First-principles data

We ran r2SCAN meta-GGA on an H on metal at an O vacancy holding one H (charge +1) in amorphous oxide with a metal composition of In:Ga:Zn = 2:1:3 (remark: such values missed their lab check, which had only other elements; a learned potential made the glass; some sites include a lasting rearrangement of the glass) and found that its magnitude of the ²H NQCC C_Q, 21-site average is 0.051 MHz, its smallest absolute ²H quadrupole coupling constant C_Q among 21 sites is 0.033 MHz, its maximum magnitude of the ²H quadrupolar coupling constant C_Q over 21 sites is 0.087 MHz, its site-to-site variation in the absolute ²H quadrupole coupling constant C_Q (1σ, 21 sites) is 0.014 MHz, its ²H quadrupole coupling constant magnitude C_Q averaged over the 3 sites where the ²H bonds to 1 Ga and 1 Zn is 0.068 MHz and its ²H quadrupole coupling constant magnitude C_Q averaged over the 6 sites where the ²H bonds to 2 In is 0.044 MHz. When a Ga atom (bonded to 4 O; 2.79 Å from the defect) at interstitial H (charge +1; as a hydroxyl; nearest metals Zn at 2.4 Å, In at 2.5 Å, Zn at 2.7 Å, In at 2.8 Å and Ga at 2.8 Å) in amorphous oxide with a metal composition of In:Ga:Zn = 3:1:2 is calculated with r2SCAN meta-GGA (remark: such values missed their lab check; a learned potential made the glass), the C_Q (e²qQ/h) of ⁷¹Ga is 12.4 MHz and the η (EFG) is 0.15. When a single Cl-for-O substitution in an amorphous oxide with cation composition In:Ga:Zn = 5:1:3 (at an O site originally bonded to Ga at 1.79 Å, Zn at 1.88 Å, In at 2.10 Å) is calculated with r2SCAN meta-GGA (remark: a learned potential made the glass; not checked against measurements; one site in one model), the Fermi level, counted upwards from the conduction band minimum, at which the ion takes two electrons and parts into a neutral O vacancy and a distant ion (charge +1) is 0.30 eV. We ran r²SCAN+rVV10 on a gain peak (mostly the O-H stretch of hydrogen-bonded OH bonded to two Al and Zn) in the infrared difference spectrum (after less before, reacting groups only, field normal to the surface, 20 cm-1 line width) of the step O-SiMe3* + ZnEt2 → O-ZnEt* + SiMe3Et (earlier: SiMe3(NMe2) binds at O-H and loses NMe2 as HNMe2) on hydroxylated α-Al2O3(0001), with 15.3 bridging OH per nm² (1.4 nm² cell) (remark: not checked against measurements; the product may have lower forms) and found that its per-cell gain in infrared absorption intensity, given as that of one equally tall line is 1.5 km/mol. When V_O + Cl near the HfO₂/Si(001) interface (0.3 Å into the amorphous HfO2 from interface 1, the upper (001) face of Si against HfO2) is calculated with HISS (remark: one site in one model; the defect moves or rebonds away from this site; a nearby site is lower; includes a wider rearrangement of the stack; not checked against measurements), the binding energy relative to an isolated Cl atom with the Fermi level at the Si valence band maximum (positive = bound) is 4.60 eV, the E_b vs. free Cl atom (E_F at Si midgap, positive if bound) is 3.89 eV and the E_b vs. free Cl atom (E_F = E_C of Si, positive if bound) is 3.19 eV. When a pair made of As replacing N and Mn replacing Ga in wurtzite GaN (charge 0, spin 2, about C3v symmetry, nucleus: Ga with 4 N at 1.94 to 2.01 Å, 4.55 Å from the atom with the most spin) is calculated with DD-PBE0 on HSE06 geometries, the ⁶⁹Ga nuclear quadrupole coupling eQV_zz/h is 14.1 MHz and the atomic spin population (Voronoi partitioning) is 0.002 electrons. When RuO₄/Cu(100), clean surface (coverage 0.99 per nm², intact) is calculated with vdW-DF2 (remark: the same calculation in r2SCAN+rVV10 missed its lab check), the energy of adsorption, negative when adsorption is favorable is -2.39 eV. We ran HISS on Cl on O's site in amorphous In-Ga-Zn oxide (In:Ga:Zn = 4:2:3) (at an O site originally bonded to Zn at 2.08 Å, In at 2.11 Å, In at 2.18 Å, In at 2.21 Å) (remark: a learned potential made the glass; not checked against measurements; one site in one model) and found that its Fermi level, counted upwards from the conduction band minimum, at which the ion takes two electrons and parts into a neutral O vacancy and a distant ion (charge +1) is 0.23 eV. We ran rev-vdW-DF2 on CH2CN adsorbed on Al-terminated NiAl(100) (remark: this method missed its lab check) and found that its formation energy referenced to gas-phase CH₄, NH₃ and H₂ is 1.19 eV. We ran PW6B95-D3(BJ)//ωB97X-D3(BJ) on the reactant complex of the gas-phase ligand exchange Rh(CH2CHCH2)3 + Zn(C2H5)2 → Rh(CH2CHCH2)2(C2H5) + Zn(CH2CHCH2)(C2H5) (singlet) (remark: not checked against measurements) and found that its H − H(separated reactants) at 298 K is -22.6 kJ mol⁻¹. We ran HSE06 hybrid DFT on nitrogen on the oxygen site near the interface of a-Al₂O₃ on a-InGaZn₄O₇ (6.4 Å into the amorphous InGaZn4O7 from interface 1) (remark: one site in one model; shallow levels aren't counted; a nearby site is lower; a lower state of another sort isn't counted; includes a wider rearrangement of the stack; a more oxidized form may be more stable) and found that its equilibrium charge state for E_F = E_VBM of a-InGaZn₄O₇ is 5 e. When Si–Si bond scission in SiF₃-Si(SiH₃)₂GeH₃ (SiGe cluster model) by aqueous F⁻ (3 further explicit waters, etchant at 1 mol/L, associative path) is calculated with ωB97M-V/SMD//B3LYP-D4 (remark: this method missed its lab check; in ωB97M-V/SMD it lies below a neighboring minimum, so is no barrier from that side), the Gibbs free energy of the fourth transition state (2 H transfers) relative to the separated reactants at 25 °C is 0.7 kJ mol⁻¹. When the band of the Si-O stretch of O bonded to B and Si (mixed with the B-Cl stretch of Cl bonded to B; one mode per cell) at the reacting site after the step O-SiMe3* + BCl3 → O-BCl2* + SiMe3Cl (earlier: SiMe3(NMe2) binds at O-H and loses NMe2 as HNMe2) on (101) surface of α-cristobalite SiO₂ with 4.9 Q³ silanols/nm² (1.6 nm² cell) is calculated with rev-vdW-DF2 (remark: not checked against measurements; the product may have lower forms), the IR intensity per cell from the dynamic dipole normal to the surface is 0.1 km/mol. When a Si dangling bond (backed by three Si, a model of the Pb1 centre) with added O (charge -1; 0.2 Å into the Si from the interface; nearest its centre are O at 0.8 Å, Si at 0.8 Å and Si at 2.4 Å) in a stack of Si4O5N2 on Si(001) is calculated with PBEsol on HSE06 geometries (remark: atoms' shifts narrowly missed their lab check; one small model of the interface), the initial-state Si 2p BE with the defect minus that without it, for one atom 4.0 Å from the defect center is -0.49 eV, the initial-state O 1s BE with the defect minus that without it, for one atom 4.0 Å from the defect center is -0.25 eV, the initial-state N 1s BE with the defect minus that without it, for one atom 4.3 Å from the defect center is -0.93 eV, the initial-state Si 2p BE with the defect minus that without it, for one atom 4.3 Å from the defect center is -0.23 eV and the initial-state Si 2p BE with the defect minus that without it, for one atom 4.5 Å from the defect center is -0.59 eV. When a free-standing (101) slab of tetragonal (P42/nmc) ZrO₂ with 6 cation layers (indexed on a 3.6 × 3.6 × 5.2 Å cell, with 2 H2O taken up on each face, doped with 2 Al for Zr and 1 O vacancy per 45 Å² cell, dopants in the outermost cation layer) is calculated with one-shot HSE06 on r²SCAN+rVV10 orbitals and geometries (remark: not checked against measurements; includes a lasting rearrangement of the host; sensitive to the arrangement of H; the k-mesh can miss a band edge), the ionisation potential of the dopant-side surface is 7.89 eV, the far-side ionization potential (IP) is 7.67 eV, the dopant-side electron affinity is 2.03 eV, the far-side electron affinity is 1.81 eV and the calculated bandgap (counting any surface states) is 5.86 eV. We ran DFT (PBEsol) on antipolar Pbca-HfO₂ with 6.25% of the host cations replaced by titanium (clamped to the polar phase's (001) plane at +1% biaxial strain, in its own lowest orientation, one quasi-random Hf30Ti2O64 cell) (remark: not checked against measurements) and found that its ΔE relative to the polar Pca2_1 film is -15.5 meV per formula unit.